According to HSE06 ΔSCF on r2SCAN geometries, a substitutional oxygen dopant neighboring a substitutional germanium dopant in C in Fd-3m (charge 0, atom: O with 2 C at 1.41 Å and 1 Ge at 1.76 Å, part of the defect) (remark: such values missed their lab check) has a core-level O 1s binding-energy shift (relative to interstitial O at charge 0) of 1.35 eV.

According to ωB97M-V/SMD//B3LYP-D4 with 12 explicit outer waters plus a DLPNO-CCSD(T) correction found without them, the aqueous equilibrium [BiF(H2O)7]²⁺ + F⁻ ⇌ [BiF2(H2O)5]⁺ + 2 H2O (remark: the same calculation in ωB97M-V/SMD missed its lab check; the method's mean absolute error on like measurements is 2.3 log units) has a log10 of the binding constant at 25 °C of 5.5.

According to HISS, interstitial C in beta-Si3N4 in P63/m (net spin 1 μB at charge +3 and 0 μB at charge +2, in a metastable form at charge +2) (remark: such values missed their lab check) has a relaxation energy (charge +3, from the geometry of charge +2) of 1.74 eV, a Huang Rhys factor (charge +3, from the geometry of charge +2) of 24, an effective phonon energy (charge +3, along the +3/+2 configuration coordinate) of 69 meV, a relaxation energy (charge +2, from the geometry of charge +3) of 1.70 eV, a Huang Rhys factor (charge +2, from the geometry of charge +3) of 20 and an effective phonon energy (charge +2, along the +3/+2 configuration coordinate) of 81 meV.

According to HSE06, an O vacancy with added N near the interface of amorphous Al2O3 on bixbyite In2O3(001) (5.2 Å into the amorphous Al2O3 from interface 1) (remark: one site in one model; not checked against measurements) has a binding energy (positive if bound) relative to a free N atom (charge 0 before and after) of 6.51 eV.